Simulation summary

Cs2PdIrO6 (P-3m1, #164) was studied in DFT-r2SCAN, where its nearest neighbours (Ir–O) equals 1.94 Å, its nearest neighbours (Pd–O) equals 2.02 Å and its nearest neighbours (Cs–O) equals 3.21 Å. Within r2SCAN+U, Y2FeAlO6 (P21/c, #14) is found to have a nearest neighbours (Al–O) of 1.90 Å, a nearest neighbours (Fe–O) of 2.01 Å and a nearest neighbours (Y–O) of 2.24 Å. SrIr2Ga9 (P6/mmm, #191) was studied in DFT-r2SCAN, where its nearest neighbours (Ir–Ga) equals 2.35 Å and its nearest neighbours (Sr–Ga) equals 3.47 Å. Within DFT-r2SCAN, CeRuSi (P4/nmm, #129) is found to have a nearest neighbours (Ru–Si) of 2.42 Å and a nearest neighbours (Ce–Ru) of 3.05 Å. Within DFT-r2SCAN, Nd(SO4)Cl (P21/c) is found to have a nearest neighbours (S–O) of 1.45 Å, a nearest neighbours (Nd–O) of 2.40 Å and a nearest neighbours (Nd–Cl) of 2.88 Å. Within r2SCAN+U, Cs2UBr5Cl (I4mm, #107) is found to have a nearest neighbours (U–Cl) of 2.61 Å, a nearest neighbours (U–Br) of 2.78 Å and a nearest neighbours (Cs–Br) of 3.93 Å. C12H8Br2O2S (C2/c, #15) was studied in r2SCAN+rVV10, where its nearest neighbours (C–H) equals 1.08 Å, its nearest neighbours (C–C) equals 1.38 Å, its nearest neighbours (O–S) equals 1.44 Å and its nearest neighbours (C–Br) equals 1.90 Å. HfH2Te (R3m, #160) was studied in DFT-r2SCAN, where its nearest neighbours (Hf–H) equals 2.08 Å, its nearest neighbours (H–H) equals 2.12 Å and its nearest neighbours (H–Te) equals 2.70 Å. Within DFT-r2SCAN, IrAsTe (P21/c) is found to have a nearest neighbours (Ir–As) of 2.47 Å and a nearest neighbours (Ir–Te) of 2.63 Å. CaBi2SnO8 (Cmmm, #65) was studied in DFT-r2SCAN, where its nearest neighbours (Sn–O) equals 2.04 Å, its nearest neighbours (Bi–O) equals 2.06 Å and its nearest neighbours (Ca–O) equals 2.27 Å. Within DFT-r2SCAN, Cs3Mo2O7Br (P63/mmc, #194) is found to have a nearest neighbours (Mo–O) of 1.74 Å, a nearest neighbours (Cs–O) of 3.14 Å and a nearest neighbours (Cs–Br) of 3.46 Å. YAcWO6 (P312, #149) was studied in DFT-r2SCAN, where its nearest neighbours (W–O) equals 1.93 Å, its nearest neighbours (Y–O) equals 2.23 Å and its nearest neighbours (Ac–O) equals 2.55 Å.